* FeCoSn2 (space group P6/mmm): r²SCAN net magnetization 0.51 Bohr magnetons per atom
* Mn3Co3GaGe (space group P4mm), uniaxial strain ε = +2% along [001]: PBE net magnetization 1.19 Bohr magnetons per atom
* MnSbSe2I (space group C2/m), +4.5% biaxial strain parallel to (001): PBE net magnetization 1.00 Bohr magnetons per atom
* Pb2SnRuO6 (space group P4/mmm), at 9 GPa: r²SCAN net magnetization 0.20 Bohr magnetons per atom
* CuGaF4 (space group R-3m): PBE net magnetization 0.01 Bohr magnetons per atom
* Li6CoSn2 (space group P-62m): LDA net magnetization 0.11 Bohr magnetons per atom
* WCrO4 (space group P-42_1m), +1.5% biaxial strain parallel to (110): r²SCAN net magnetization 0.00 Bohr magnetons per atom
* BaCr2As2 (space group I4/mmm): PBE (remark: not the ground state) net magnetization 0.95 Bohr magnetons per atom
* CoNi2Fe (space group P4/mmm): PBE net magnetization 1.41 Bohr magnetons per atom
* CrFe2P (space group I-4): PBE net magnetization 0.71 Bohr magnetons per atom
* EuO (space group Fm-3m), uniaxial strain ε = +1% along [111]: LAK net magnetization 3.50 Bohr magnetons per atom [measured: unstrained EuO (Fm-3m): saturation moment per atom = 3.4 μB (ground state)]
* ZnMn (space group Pm-3m): PBE net magnetization 1.42 Bohr magnetons per atom
* Co2Cu2InGa (space group P-6m2): AM05 net magnetization 0.33 Bohr magnetons per atom
* ordered CoBr1.5I0.5 (space group P-6m2): LDA net magnetization 0.45 Bohr magnetons per atom
* CdNi2Br6, 2D sheet, uniaxial strain of +1% in the sheet plane, transverse to the shortest primitive vector: LDA net magnetization 0.44 Bohr magnetons per atom
* Mn3Co3B4O12 (space group R3): r²SCAN net magnetization 0.27 Bohr magnetons per atom